HfS2 (hafnium(IV) sulfide) (space group P-3m1), 1T polytype, in tension along [2-1-10], other stresses relaxed
functional: r2SCAN+rVV10
remark: past the first instability in r2SCAN+rVV10
interatomic distance of the most elongated Hf-S neighbor pair at 15% strain in tension: 2.655 angstrom
interatomic distance of the most elongated Hf-S neighbor pair at 17.5% strain in tension: 2.678 angstrom
interatomic distance of the most elongated Hf-S neighbor pair at 20% strain in tension: 2.703 angstrom
interatomic distance of the most elongated Hf-S neighbor pair at 22.5% strain in tension: 2.729 angstrom
interatomic distance of the most elongated Hf-S neighbor pair at 23.8% strain in tension: 2.741 angstrom
interatomic distance of the most elongated Hf-S neighbor pair at 25% strain in tension: 2.752 angstrom